Computed values

acac* → CH3C(O)CHC(CH2)O* + H* on the Ni(111) surface, acac: acetylacetonate | harmonic transition-state theory on RPBE//rev-vdW-DF2 | log10 of the forward rate constant in s⁻¹ (200 °C): 7.9 | log10 of the forward rate constant in s⁻¹ (300 °C): 8.9 | log10 of the forward rate constant in s⁻¹ (400 °C): 9.7 | log10 of the backward rate constant in s⁻¹ (300 °C, per site at unit coverages): 8.4
CH3C(CH2)CH3* → CH3C(CH2)CH2* + H* on Mo(111) | harmonic transition-state theory on r²SCAN+rVV10//rev-vdW-DF2 (remark: the same calculation in rev-vdW-DF2 missed its lab check on barriers) | log10 of the forward rate constant in s⁻¹ (200 °C): 11.7 | log10 of the forward rate constant in s⁻¹ (300 °C): 11.9 | log10 of the forward rate constant in s⁻¹ (400 °C): 12.1 | log10 of the backward rate constant in s⁻¹ (300 °C, per site at unit coverages): 6.6 | log10 of the reaction probability per collision from the gas (300 °C): 0.0
H2O2_ad → 2 OH_ad on Rh(111) | harmonic transition-state theory on optB88-vdW//rev-vdW-DF2 (remark: the same calculation in rev-vdW-DF2 missed its lab check on barriers; the saddle is mainly another motion than the bond's breaking) | log10 of the forward rate constant in s⁻¹ (200 °C): 12.0 | log10 of the forward rate constant in s⁻¹ (300 °C): 12.1 | log10 of the forward rate constant in s⁻¹ (400 °C): 12.1 | log10 of the backward rate constant in s⁻¹ (300 °C, per site at unit coverages): -11.9 | log10 of the reaction probability per collision from the gas (300 °C): 0.0
bond scission in Ta(NH3)Br4* to give TaBr4* and NH3* on the N-terminated ε-TaN(10-11) slab | harmonic transition-state theory on r²SCAN+rVV10//rev-vdW-DF2 (remark: the same calculation in rev-vdW-DF2 missed its lab check on barriers) | log10 of the forward rate constant in s⁻¹ (200 °C): -0.9 | log10 of the forward rate constant in s⁻¹ (300 °C): 1.6 | log10 of the forward rate constant in s⁻¹ (400 °C): 3.3 | log10 of the backward rate constant in s⁻¹ (300 °C, per site at unit coverages): -7.9
the reaction AlH3F* → AlH3* + F* on Ru(0001) | harmonic transition-state theory on rev-vdW-DF2 (remark: this method missed its lab check on barriers) | log10 of the forward rate constant in s⁻¹ (200 °C): -8.3 | log10 of the forward rate constant in s⁻¹ (300 °C): -4.5 | log10 of the forward rate constant in s⁻¹ (400 °C): -1.9 | log10 of the backward rate constant in s⁻¹ (300 °C, per site at unit coverages): 11.5
HCN* → CH* + N* step on the Si-terminated IrSi(011) slab (axes b < a < c) | harmonic transition-state theory on RPBE//rev-vdW-DF2 (remark: a much lower path may exist) | log10 of the forward rate constant in s⁻¹ (200 °C): -12.9 | log10 of the forward rate constant in s⁻¹ (300 °C): -8.4 | log10 of the forward rate constant in s⁻¹ (400 °C): -5.2 | log10 of the backward rate constant in s⁻¹ (300 °C, per site at unit coverages): 6.1 | log10 of the reaction probability per collision from the gas (300 °C): -19.9
surface reaction CH3CH2CH2CH* → CH3CH2CH2C* + H* on the Al-terminated γ-TiAl(110) surface | harmonic transition-state theory on rev-vdW-DF2 (remark: this method missed its lab check on barriers) | log10 of the forward rate constant in s⁻¹ (200 °C): 10.1 | log10 of the forward rate constant in s⁻¹ (300 °C): 10.6 | log10 of the forward rate constant in s⁻¹ (400 °C): 11.1 | log10 of the backward rate constant in s⁻¹ (300 °C, per site at unit coverages): 5.9
reaction Al(dmap)I* → Al(dmap)* + I* on Al-terminated θ-CuAl2(001), dmap: 1-dimethylamino-2-propoxide | harmonic transition-state theory on optB88-vdW//rev-vdW-DF2 (remark: the same calculation in rev-vdW-DF2 missed its lab check on barriers) | log10 of the forward rate constant in s⁻¹ (200 °C): 8.9 | log10 of the forward rate constant in s⁻¹ (300 °C): 9.5 | log10 of the forward rate constant in s⁻¹ (400 °C): 9.9
COOH* → CO2* + H* on Al/Sc-terminated Al3Sc(111) | harmonic transition-state theory on r²SCAN+rVV10//rev-vdW-DF2 (remark: the same calculation in rev-vdW-DF2 missed its lab check on barriers) | log10 of the forward rate constant in s⁻¹ (200 °C): 6.1 | log10 of the forward rate constant in s⁻¹ (300 °C): 7.4 | log10 of the forward rate constant in s⁻¹ (400 °C): 8.3 | log10 of the backward rate constant in s⁻¹ (300 °C, per site at unit coverages): -0.6
CHCHCHC* → CCHCHC* + H* on Ir(211) | harmonic transition-state theory on RPBE//rev-vdW-DF2 (remark: the barrier may be far too high, as the path may not begin at the reactant's lowest pose) | log10 of the forward rate constant in s⁻¹ (200 °C): 7.7 | log10 of the forward rate constant in s⁻¹ (300 °C): 8.7 | log10 of the forward rate constant in s⁻¹ (400 °C): 9.4 | log10 of the backward rate constant in s⁻¹ (300 °C, per site at unit coverages): 7.1
the reaction SiCH3* → CH3* + Si* on Ni-terminated δ-Ni2Si(100) (axes b < a < c) | harmonic transition-state theory on r²SCAN+rVV10//rev-vdW-DF2 (remark: the same calculation in rev-vdW-DF2 missed its lab check on barriers; the surface itself rearranges) | log10 of the forward rate constant in s⁻¹ (200 °C): 1.1 | log10 of the forward rate constant in s⁻¹ (300 °C): 3.2 | log10 of the forward rate constant in s⁻¹ (400 °C): 4.6 | log10 of the backward rate constant in s⁻¹ (300 °C, per site at unit coverages): 8.1
surface reaction H2* + I* → HI* + H* on the Cu(111) surface | harmonic transition-state theory on r²SCAN+rVV10//rev-vdW-DF2 (remark: the same calculation in rev-vdW-DF2 missed its lab check on barriers; probably too high; only an estimate, as no saddle converged) | log10 of the forward rate constant in s⁻¹ (200 °C, per site at unit coverages): -2.7 | log10 of the forward rate constant in s⁻¹ (300 °C, per site at unit coverages): -0.5 | log10 of the forward rate constant in s⁻¹ (400 °C, per site at unit coverages): 1.1 | log10 of the backward rate constant in s⁻¹ (300 °C, per site at unit coverages): 12.9
reaction EtCpH* → (EtCp)* + H* on Ni/Si-terminated NiSi(111), EtCpH: 1-ethylcyclopentadiene | harmonic transition-state theory on r²SCAN+rVV10//rev-vdW-DF2 (remark: the same calculation in rev-vdW-DF2 missed its lab check on barriers) | log10 of the forward rate constant in s⁻¹ (200 °C): 7.6 | log10 of the forward rate constant in s⁻¹ (300 °C): 8.6 | log10 of the forward rate constant in s⁻¹ (400 °C): 9.4 | log10 of the backward rate constant in s⁻¹ (300 °C, per site at unit coverages): 2.1 | log10 of the reaction probability per collision from the gas (300 °C): 0.0
dissociation of adsorbed SiCl2OC(CH3)(CHC(CH3)(O)) into adsorbed acetylacetonate (acac) and adsorbed SiCl2 on the Co/Si-terminated (100) surface of CoSi, acac: acetylacetonate | harmonic transition-state theory on r²SCAN+rVV10//rev-vdW-DF2 (remark: the same calculation in rev-vdW-DF2 missed its lab check on barriers; the slab's lower magnetic state isn't used) | log10 of the forward rate constant in s⁻¹ (200 °C): 5.7 | log10 of the forward rate constant in s⁻¹ (300 °C): 7.0 | log10 of the forward rate constant in s⁻¹ (400 °C): 7.9 | log10 of the backward rate constant in s⁻¹ (300 °C, per site at unit coverages): 11.2
reaction COOH* → CO* + OH* on Mo/Si-terminated tetragonal MoSi2(110) | harmonic transition-state theory on r²SCAN+rVV10//rev-vdW-DF2 (remark: the same calculation in rev-vdW-DF2 missed its lab check on barriers) | log10 of the forward rate constant in s⁻¹ (200 °C): 7.0 | log10 of the forward rate constant in s⁻¹ (300 °C): 8.2 | log10 of the forward rate constant in s⁻¹ (400 °C): 9.1 | log10 of the backward rate constant in s⁻¹ (300 °C, per site at unit coverages): -4.8
surface decomposition of SiBrI2* to SiBrI* + I* on the Si termination of Mo3Si(110) | harmonic transition-state theory on rev-vdW-DF2 (remark: this method missed its lab check on barriers) | log10 of the forward rate constant in s⁻¹ (200 °C): 10.8 | log10 of the forward rate constant in s⁻¹ (300 °C): 11.1 | log10 of the forward rate constant in s⁻¹ (400 °C): 11.4 | log10 of the backward rate constant in s⁻¹ (300 °C, per site at unit coverages): 11.5